At the r2SCAN level, Ba2TaO3N (Immm) shows an atomic volume of 16.2 A^3/atom.

According to r2SCAN, MoPd₆Cu intermetallic (P4/mmm) has an optical reflectivity R at 450 nm of 69 %, an optical reflectivity R at 550 nm of 69 %, an optical reflectivity R at 633 nm of 70 % and an optical reflectivity R at 650 nm of 71 %.

At the r2SCAN level, cesium praseodymium neptunium oxide (Cs₂PrNpO₆) (Fm-3m) shows a ΔEf of -2.75 eV per atom.

At the r2SCAN level, CdBO₂(OH) (P2₁/c) shows an electric field gradient Vzz at B of 2.68 ×10²¹ V/m², a η of the EFG at B of 0.26, an absolute value of the nuclear quadrupole coupling constant of boron of 2.63 MHz and a maximum boron nuclear quadrupole resonance (NQR) frequency of 1.33 MHz.

According to HSE06, cesium silver neodymium iodide (Cs₂AgNdI₆) (P-3m1) (remark: 4f levels left out) has a calculated min. direct gap of 3.32 eV, a calculated energy gap including spin-orbit interaction of 3.13 eV and a calculated minimum direct band gap with spin-orbit coupling of 3.18 eV.

At the r2SCAN level, LiCe3S4 (Pm-3m) shows a Bader partial charge averaged over Li sites of 0.92 e, a Bader partial charge averaged over Ce sites of 1.67 e and a Bader partial charge averaged over S sites of -1.48 e.

According to HSE06, Co3B (I-4) has a calculated band gap Eg of 0.00 eV. In the lab, Co3B (Pnma) shows a band gap of 0 eV (a metal, no gap).

At the r2SCAN level, yttrium ruthenium germanide (Y₃RuGe₃) (C2/m) shows a plasma frequency of 2.32 eV, a root mean square (RMS) electron velocity on the Fermi surface of 3.27 ×10⁵ m/s, an interconnect figure of merit ρλ of 31.3 ×10⁻¹⁶ Ω m², an ωp,min of 2.13 eV, a largest intraband plasma frequency of 2.67 eV and a resistivity–mean free path product along the best axis of 24.8 ×10⁻¹⁶ Ω m².

According to r2SCAN, Na₄Ag₂AsP (Amm2) has a P 3p orbital occupancy per atom of 4.5 and a centroid of the occupied P 3p PDOS (E_VBM = 0) of -1.53 eV.

At the HSE06 level, silver chromium hafnium sulfide (AgCrHfS₄) (P2) shows a calculated min. direct gap of 2.11 eV and a calculated energy gap including spin-orbit interaction of 1.91 eV.

According to r2SCAN, RhRuSe4 (P21/c) has a nearest-neighbour Ru–Se distance of 2.47 angstrom and a nearest-neighbour Rh–Se distance of 2.51 angstrom.

At the r2SCAN level, La₂PdAu₃Al₄ intermetallic (P-4m2) shows a hyperbolic bandwidth of 0.00 eV and an interband ε2 averaged over 800–2500 nm of 36.

At the r2SCAN level, Ta2Mn3Ir (R-3m) (remark: With all its spins parallel, the crystal lies 63 meV per spin above this order in r2SCAN, which is far less than in the model. So its spins don't follow the model, and none of these values can be relied on) shows a mean local plus induced spin moment per Mn atom of 2.63 Bohr magnetons.

At the r2SCAN+rVV10 level, C₁₈H₁₄N₄OS (P2₁) shows a N 2p orbital occupancy per atom of 3.3, a centroid of the occupied N 2p PDOS (E_VBM = 0) of -4.84 eV, a S 3p orbital occupancy per atom of 4.3 and a centroid of the occupied S 3p PDOS (E_VBM = 0) of -1.18 eV.

According to r2SCAN, calcium nickel germanide (CaNi₂Ge) (P6₃/mmc) has an atomic volume of 17.4 A^3/atom.

According to r2SCAN+rVV10, Nd₄N₂Te₃ (Pnma) has a C11 of 103 GPa, a C12 of 27.4 GPa, a C13 of 39.0 GPa, a C22 of 103 GPa, a C23 of 36.2 GPa and a C33 of 101 GPa.